Ga2Al2PAs3 [P3m1, No. 156] | HSE06 hybrid DFT | calculated direct band gap 1.917 eV